{"compound": "BaCe2O4", "space_group": "Pnma, No. 62", "method": "r2SCAN+U", "vibrational free energy (50 K) [meV/atom]": 42, "vibrational free energy (100 K) [meV/atom]": 39, "vibrational free energy (200 K) [meV/atom]": 24, "vibrational free energy (298 K) [meV/atom]": -1, "vibrational free energy (600 K) [meV/atom]": -118, "vibrational free energy (1000 K) [meV/atom]": -332}
{"compound": "Y6Zn23", "space_group": "Fm-3m, No. 225", "method": "r2SCAN", "vibrational free energy (50 K) [meV/atom]": 25, "vibrational free energy (100 K) [meV/atom]": 21, "vibrational free energy (200 K) [meV/atom]": -1, "vibrational free energy (298 K) [meV/atom]": -34, "vibrational free energy (600 K) [meV/atom]": -180, "vibrational free energy (1000 K) [meV/atom]": -433}
{"compound": "Mg2(PO4)(OH)", "space_group": "Pnma", "method": "r2SCAN", "vibrational free energy (50 K) [meV/atom]": 114, "vibrational free energy (100 K) [meV/atom]": 113, "vibrational free energy (200 K) [meV/atom]": 107, "vibrational free energy (298 K) [meV/atom]": 96, "vibrational free energy (600 K) [meV/atom]": 31, "vibrational free energy (1000 K) [meV/atom]": -105}
{"compound": "EuBi2O4I", "space_group": "P4/mmm, No. 123", "method": "r2SCAN", "vibrational free energy (50 K) [meV/atom]": 44, "vibrational free energy (100 K) [meV/atom]": 40, "vibrational free energy (200 K) [meV/atom]": 23, "vibrational free energy (298 K) [meV/atom]": -4, "vibrational free energy (600 K) [meV/atom]": -125, "vibrational free energy (1000 K) [meV/atom]": -343}
{"compound": "tetragonal ruthenium sesquisilicide", "method": "r2SCAN", "vibrational free energy (50 K) [meV/atom]": 50, "vibrational free energy (100 K) [meV/atom]": 48, "vibrational free energy (200 K) [meV/atom]": 37, "vibrational free energy (298 K) [meV/atom]": 17, "vibrational free energy (600 K) [meV/atom]": -84, "vibrational free energy (1000 K) [meV/atom]": -275}
{"compound": "HgCd2Te2Se", "space_group": "Cmc21", "method": "r2SCAN+rVV10", "vibrational free energy (50 K) [meV/atom]": 16, "vibrational free energy (100 K) [meV/atom]": 7, "vibrational free energy (200 K) [meV/atom]": -27, "vibrational free energy (298 K) [meV/atom]": -72, "vibrational free energy (600 K) [meV/atom]": -254, "vibrational free energy (1000 K) [meV/atom]": -556}
{"compound": "Y4ZrN5", "space_group": "I4/m, No. 87", "method": "r2SCAN", "vibrational free energy (50 K) [meV/atom]": 57, "vibrational free energy (100 K) [meV/atom]": 56, "vibrational free energy (200 K) [meV/atom]": 47, "vibrational free energy (298 K) [meV/atom]": 30, "vibrational free energy (600 K) [meV/atom]": -60, "vibrational free energy (1000 K) [meV/atom]": -237}
{"compound": "Sm2US5", "space_group": "Pnma, No. 62", "method": "r2SCAN", "vibrational free energy (50 K) [meV/atom]": 33, "vibrational free energy (100 K) [meV/atom]": 29, "vibrational free energy (200 K) [meV/atom]": 11, "vibrational free energy (298 K) [meV/atom]": -18, "vibrational free energy (600 K) [meV/atom]": -148, "vibrational free energy (1000 K) [meV/atom]": -381}
{"compound": "CsBC3BrF9", "space_group": "P213", "method": "r2SCAN", "vibrational free energy (50 K) [meV/atom]": 86, "vibrational free energy (100 K) [meV/atom]": 82, "vibrational free energy (200 K) [meV/atom]": 66, "vibrational free energy (298 K) [meV/atom]": 43, "vibrational free energy (600 K) [meV/atom]": -58, "vibrational free energy (1000 K) [meV/atom]": -243}
{"compound": "CdSn2F6·6H2O", "space_group": "P-1, No. 2", "method": "r2SCAN+rVV10", "vibrational free energy (50 K) [meV/atom]": 168, "vibrational free energy (100 K) [meV/atom]": 166, "vibrational free energy (200 K) [meV/atom]": 155, "vibrational free energy (298 K) [meV/atom]": 138, "vibrational free energy (600 K) [meV/atom]": 59, "vibrational free energy (1000 K) [meV/atom]": -90}
{"compound": "SrC2-II", "space_group": "C2/c", "method": "r2SCAN", "vibrational free energy (50 K) [meV/atom]": 71, "vibrational free energy (100 K) [meV/atom]": 68, "vibrational free energy (200 K) [meV/atom]": 53, "vibrational free energy (298 K) [meV/atom]": 28, "vibrational free energy (600 K) [meV/atom]": -84, "vibrational free energy (1000 K) [meV/atom]": -287}
{"compound": "Ba2ZnHfS5", "space_group": "Cmc2_1, No. 36", "method": "r2SCAN+rVV10", "vibrational free energy (50 K) [meV/atom]": 32, "vibrational free energy (100 K) [meV/atom]": 28, "vibrational free energy (200 K) [meV/atom]": 8, "vibrational free energy (298 K) [meV/atom]": -22, "vibrational free energy (600 K) [meV/atom]": -157, "vibrational free energy (1000 K) [meV/atom]": -396}
{"compound": "Ag2AlCr2S6", "space_group": "C2/m, No. 12", "method": "r2SCAN", "vibrational free energy (50 K) [meV/atom]": 42, "vibrational free energy (100 K) [meV/atom]": 38, "vibrational free energy (200 K) [meV/atom]": 22, "vibrational free energy (298 K) [meV/atom]": -3, "vibrational free energy (600 K) [meV/atom]": -123, "vibrational free energy (1000 K) [meV/atom]": -339}
{"compound": "Sr6CaSn(BO3)6", "space_group": "R-3, No. 148", "method": "r2SCAN", "vibrational free energy (50 K) [meV/atom]": 87, "vibrational free energy (100 K) [meV/atom]": 86, "vibrational free energy (200 K) [meV/atom]": 76, "vibrational free energy (298 K) [meV/atom]": 60, "vibrational free energy (600 K) [meV/atom]": -22, "vibrational free energy (1000 K) [meV/atom]": -183}
{"compound": "Li2HgBr4", "space_group": "I-4", "method": "r2SCAN+rVV10", "vibrational free energy (50 K) [meV/atom]": 26, "vibrational free energy (100 K) [meV/atom]": 18, "vibrational free energy (200 K) [meV/atom]": -11, "vibrational free energy (298 K) [meV/atom]": -51, "vibrational free energy (600 K) [meV/atom]": -214, "vibrational free energy (1000 K) [meV/atom]": -491}
{"compound": "Cs4Bi2CdCl12", "space_group": "R-3m", "method": "r2SCAN+rVV10", "vibrational free energy (50 K) [meV/atom]": 18, "vibrational free energy (100 K) [meV/atom]": 9, "vibrational free energy (200 K) [meV/atom]": -24, "vibrational free energy (298 K) [meV/atom]": -68, "vibrational free energy (600 K) [meV/atom]": -246, "vibrational free energy (1000 K) [meV/atom]": -543}